RPBE//rev-vdW-DF2 predicts that the reaction Mo((CH3)3CN)2(N(CH3)2)2(g) + 6 N2H4(g) → Mo(s) + 12 HCN(g) + 21 H2(g) + 2 N2(g) (remark: this method missed its lab check, putting depositions too far uphill) has an electronic reaction energy of 16.56 eV, a reaction free energy with each gas at 1 bar (200 °C) of -7.02 eV, a reaction free energy with each gas at 1 bar (300 °C) of -10.80 eV and a reaction free energy with each gas at 1 bar (400 °C) of -14.64 eV.
r2SCAN+rVV10//rev-vdW-DF2 predicts that the reaction RuCp2(g) + CH3CH(CH3)OH(g) → Ru(s) + 2 CpH(g) + CH3C(CH2)OH(g) (remark: this method missed its lab check, putting depositions too far uphill) has an electronic reaction energy of 1.51 eV, a reaction free energy with each gas at 1 bar (200 °C) of 0.46 eV, a reaction free energy with each gas at 1 bar (300 °C) of 0.27 eV and a reaction free energy with each gas at 1 bar (400 °C) of 0.08 eV.